Compound	Symmetry	Theory	Onset of direct absorption at 1 per μm [eV]	Calculated onset above band gap [eV]	Onset of direct absorption at 10 per μm [eV]	Direct absorption at 589 nm [per μm]	Efficiency of an ideal solar cell 0.5 μm thick by direct absorption [%]
K4UO5	P-1	r2SCAN shifted to the HSE06 gap	4.60	0.55	4.96	0.00	0.0
tetragonal CuFe2O4 (copper iron oxide)	P4_122	r2SCAN+U shifted to the HSE06 gap	3.46	0.51	4.50	0.00	1.3
monoclinic CsAlVO(PO4)2·H2O	P2_1/c	r2SCAN+U shifted to the HSE06 gap	5.47	1.11	7.01	0.00	0.0
tetragonal Li3CuAt4	I-42m	r2SCAN+rVV10 shifted to the HSE06 gap	3.22	0.03	4.31	0.00	2.6
olivine-type LiInSiO4	-	r2SCAN shifted to the HSE06 gap	5.50	0.42	6.44	0.00	0.0
monoclinic Rb3Ca2US6 (rubidium calcium uranium sulfide)	C2/m	r2SCAN+rVV10 shifted to the HSE06 gap	3.71	0.80	3.91	0.00	1.0
monoclinic Na2LiBiMg2O6	C2/m	r2SCAN shifted to the HSE06 gap	3.87	0.21	4.12	0.00	0.1
rhombohedral Hf(SeO3)2	R3	r2SCAN+rVV10 shifted to the HSE06 gap	5.74	0.51	5.78	0.00	0.0
monoclinic Sr3S2Cl2	C2/m	r2SCAN+rVV10 shifted to the HSE06 gap	4.53	0.26	4.99	0.00	0.0
CsTlTiO3	Cmcm	r2SCAN shifted to the HSE06 gap	4.47	0.43	4.72	0.00	0.0
monoclinic CsCu2AtCl2	P2_1/m	r2SCAN shifted to the HSE06 gap with spin–orbit coupling	2.93	0.14	3.71	0.00	5.3
orthorhombic RaAlH5 (radium aluminum hydride)	Pna2_1	r2SCAN shifted to the HSE06 gap	4.08	0.32	4.73	0.00	0.0
monoclinic HfO(SO4)	C2/c	r2SCAN shifted to the HSE06 gap	6.49	0.13	6.79	0.00	0.0
monoclinic CaYF5 (calcium yttrium fluoride)	C2/c	r2SCAN shifted to the HSE06 gap	9.55	0.11	10.32	0.00	0.0
orthorhombic C4H5N2SCl	Cmcm	r2SCAN+rVV10 shifted to the HSE06 gap	3.06	0.11	3.37	0.00	3.8
monoclinic RbMnPO4	P2_1	r2SCAN+U shifted to the HSE06 gap	5.58	1.03	7.02	0.00	0.0
AgTaWO6	P-31c	r2SCAN shifted to the HSE06 gap	3.21	0.18	3.51	0.00	2.6
monoclinic Na3SnSiO4(BO3)	P2_1/m	r2SCAN shifted to the HSE06 gap	5.51	0.61	6.79	0.00	0.0
CsTlTiCl6	P312	r2SCAN+rVV10 shifted to the HSE06 gap	3.00	0.06	3.01	0.00	3.8
monoclinic CdAl2I8 (cadmium aluminum iodide)	C2/m	r2SCAN+rVV10 shifted to the HSE06 gap	3.48	0.21	3.79	0.00	1.4
ThNF	R-3m	r2SCAN shifted to the HSE06 gap	4.10	0.82	4.79	0.00	0.9
Cs3VO3Se	P21/m	r2SCAN+rVV10 shifted to the HSE06 gap	4.08	0.10	4.14	0.00	0.0
monoclinic CeCd2MnO6 (cerium cadmium manganese oxide)	P2_1/c	r2SCAN+U shifted to the HSE06 gap	3.55	0.22	3.79	0.00	1.2
triclinic Fe2Mo3O12 (iron molybdenum oxide)	P-1	r2SCAN+U shifted to the HSE06 gap	3.72	0.09	3.99	0.00	0.5
rhombohedral B2O3	R-3c	r2SCAN+rVV10 shifted to the HSE06 gap	6.89	0.25	7.39	0.00	0.0
triclinic Fr2Np3O8(TeO3)2	P-1	r2SCAN shifted to the HSE06 gap	3.78	0.37	4.68	0.00	0.4
orthorhombic K2UW2O10 (potassium uranium tungsten oxide)	Pnma	r2SCAN shifted to the HSE06 gap	4.31	0.29	4.61	0.00	0.0
orthorhombic K2Cu(CO3)2	Fdd2	r2SCAN shifted to the HSE06 gap	4.06	0.17	4.09	0.00	0.0
triclinic C10H10Br4Cl2N2O2U	P-1	r2SCAN+rVV10 shifted to the HSE06 gap	3.91	0.18	4.00	0.00	0.1
trigonal Na2Sn2Ge2O7	P-3	r2SCAN shifted to the HSE06 gap	3.80	1.05	3.84	0.00	0.2
Ba2Bi2Si4O13	C2/c	r2SCAN shifted to the HSE06 gap	5.33	0.10	5.44	0.00	0.0
monoclinic LiHf2VF11 (lithium hafnium vanadium fluoride)	C2/m	r2SCAN+U shifted to the HSE06 gap	3.87	0.00	4.33	0.00	0.1